Calculated properties

Calculations on the gas-phase DEA reaction e⁻ + C₄H₂ → C₂H⁻ + C₂H (parent molecule: butadiyne) with CCSD(T)//ωB97X-D3(BJ) (remark: not checked against measurements) yield a thermochemical threshold at 0 K of 3.95 eV. With r²SCAN-D4//ωB97X-D3(BJ), we obtain for the gas-phase dissociative ionization e⁻ + GaMe3(SMe2) → GaMe3⁺ + Me2S + 2 e⁻ (remark: not checked against measurements) a thermochemical threshold at 0 K of 8.95 eV. With B2GP-PLYP-D3(BJ)//ωB97X-D3(BJ), we obtain for the gas-phase dissociative ionization e⁻ + SiEtF3 → SiEtF2⁺ + F + 2 e⁻ (remark: not checked against measurements) a thermochemical threshold at 0 K of 14.45 eV. With B2GP-PLYP-D3(BJ)//ωB97X-D3(BJ), we obtain for the gas-phase dissociative electron attachment e⁻ + CH2=NH → CH2 + NH⁻ (parent molecule: methanimine) (remark: not checked against measurements) a thermochemical threshold at 0 K of 6.36 eV. Calculations on the gas-phase dissociative ionization e⁻ + MoCpCl(CO)2 → MoCl(CO)2 + Cp⁺ + 2 e⁻ with ωB97M-V//ωB97X-D3(BJ) (remark: not checked against measurements; a ground state's spin is unsure) yield a thermochemical threshold at 0 K of 12.29 eV. With CCSD(T)//ωB97X-D3(BJ), we obtain for dissociative electron attachment to gas-phase TaO₂F yielding TaO₂⁻ + F (remark: not checked against measurements) a thermochemical threshold at 0 K of 3.54 eV. With CCSD(T)//ωB97X-D3(BJ), we obtain for the gas-phase DEA reaction SeBr₄ + e⁻ → SeBr₃ + Br⁻ (remark: not checked against measurements) a thermochemical threshold at 0 K of -2.06 eV. With CCSD(T)//ωB97X-D3(BJ), we obtain for the gas-phase dissociative electron attachment e⁻ + EtPO3H2 → CH3CH2P(O)OH⁻ + OH (parent molecule: ethylphosphonic acid) (remark: not checked against measurements) a thermochemical threshold at 0 K of 3.28 eV. With CCSD(T)//ωB97X-D3(BJ), we obtain for the gas-phase dissociative ionization e⁻ + WO2Me2 → WO2Me⁺ + CH3 + 2 e⁻ (remark: not checked against measurements; some of this molecule's thresholds have a large triples correction) a thermochemical threshold at 0 K of 12.02 eV. With B2GP-PLYP-D3(BJ)//ωB97X-D3(BJ), we obtain for F⁻ formation from CHF=CF by gas-phase DEA with C₂HF as the neutral co-product (parent molecule: 1,2-difluorovinyl radical) (remark: not checked against measurements) a thermochemical threshold at 0 K of -1.09 eV. Calculations on the gas-phase reaction e + B(NH₃) → B⁺ + NH₃ + 2e with r²SCAN-D4//ωB97X-D3(BJ) (remark: not checked against measurements; the neutral has a lower form) yield a thermochemical threshold at 0 K of 9.50 eV. With B2GP-PLYP-D3(BJ)//ωB97X-D3(BJ), we obtain for the gas-phase dissociative ionization e⁻ + Ru(cod)(CO)2 → Ru(CO)2 + cod⁺ + 2 e⁻ (cod: 1,5-cyclooctadiene) (remark: not checked against measurements) a thermochemical threshold at 0 K of 11.51 eV. Calculations on the gas-phase dissociative electron attachment e⁻ + SnMe3(NEt2) → SnMe3 + NEt2⁻ with PBE0-D3(BJ)//ωB97X-D3(BJ) (remark: not checked against measurements) yield a thermochemical threshold at 0 K of 1.96 eV. With B2GP-PLYP-D3(BJ)//ωB97X-D3(BJ), we obtain for the gas-phase dissociative ionization e⁻ + MeNO2 → NO2 + CH3⁺ + 2 e⁻ (parent molecule: nitromethane) (remark: this method's mean absolute error is over its lab check's limit) a thermochemical threshold at 0 K of 12.20 eV. Calculations on the gas-phase dissociative electron attachment e⁻ + Rh(CO)(NO) → Rh(CO)⁻ + NO with CCSD(T)//ωB97X-D3(BJ) (remark: not checked against measurements; some of this molecule's thresholds have a large triples correction) yield a thermochemical threshold at 0 K of 1.05 eV. With PBE0-D3(BJ)//ωB97X-D3(BJ), we obtain for the gas-phase dissociative ionization e⁻ + WF4Cl → WF4⁺ + Cl + 2 e⁻ (remark: not checked against measurements) a thermochemical threshold at 0 K of 12.20 eV. Calculations on the gas-phase dissociative ionization e⁻ + Ir(NH3) → Ir + NH3⁺ + 2 e⁻ with B2GP-PLYP-D3(BJ)//ωB97X-D3(BJ) (remark: not checked against measurements; spin-contaminated) yield a thermochemical threshold at 0 K of 11.04 eV. With B2GP-PLYP-D3(BJ)//ωB97X-D3(BJ), we obtain for dissociative electron attachment to gas-phase SnFI₃ yielding SnFI₂⁻ + I (remark: not checked against measurements) a thermochemical threshold at 0 K of -1.59 eV. Calculations on dissociative electron attachment to gas-phase GeBrI yielding GeI⁻ + Br with CCSD(T)//ωB97X-D3(BJ) (remark: not checked against measurements) yield a thermochemical threshold at 0 K of 1.76 eV. With B2GP-PLYP-D3(BJ)//ωB97X-D3(BJ), we obtain for the gas-phase dissociative electron attachment e⁻ + HfCl4(py) → HfCl3(py) + Cl⁻ (py: pyridine) (remark: not checked against measurements) a thermochemical threshold at 0 K of 1.36 eV. Calculations on the gas-phase dissociative electron attachment e⁻ + GaH3(OMe2) → GaH3⁻ + Me2O with CCSD(T)//ωB97X-D3(BJ) (remark: not checked against measurements) yield a thermochemical threshold at 0 K of 0.40 eV. With PBE0-D3(BJ)//ωB97X-D3(BJ), we obtain for the gas-phase ion-pair formation e⁻ + PMe → P⁻ + CH3⁺ + e⁻ (remark: not checked against measurements) a thermochemical threshold at 0 K of 12.04 eV. Calculations on the gas-phase DEA reaction CuBr₂ + e⁻ → CuBr + Br⁻ with CCSD(T)//ωB97X-D3(BJ) (remark: not checked against measurements) yield a thermochemical threshold at 0 K of -1.28 eV. Calculations on the gas-phase dissociative ionization e⁻ + TiCpCl → TiCp + Cl⁺ + 2 e⁻ with ωB97M-V//ωB97X-D3(BJ) (remark: not checked against measurements; a ground state's spin is unsure) yield a thermochemical threshold at 0 K of 18.53 eV.